[DFT (r2SCAN)] InGaZnO4 in the amorphous state, Zn atom (bonded to 4 O; 3.64 Å from the defect) at an O vacancy holding one H (charge -1; as H on metal; the missing O was bonded to 2 Ga and 1 Zn; nearest metals Zn at 1.6 Å, Ga at 1.8 Å, Ga at 1.9 Å, Zn at 3.2 Å and In at 3.3 Å) (remark: not checked against measurements; a learned potential made the glass; it may ionize in a larger cell; metals trap two of the electrons, and in HSE06 such forms are almost never as stable as charge +1; without the cell's charged background, about 0.2 eV higher per unit of positive charge; with the core hole its sign may differ): Zn 1s XPS binding energy shift (initial-state approximation) referenced to the mean of all Zn sites in the defect-free film = -0.48 eV, initial-state Zn 1s core-level binding energy shift relative to the same atom in the defect-free structure = 0.04 eV